Calculated properties

Within HSEsol, ordered AgBr₀.₂₅Cl₀.₇₅ (Amm2) (remark: doubtful: it includes the strain energy of another functional's geometry) is found to have an enthalpy of mixing ΔH_mix from the P42/mnm end members AgCl and AgBr of 1.587 meV atom⁻¹.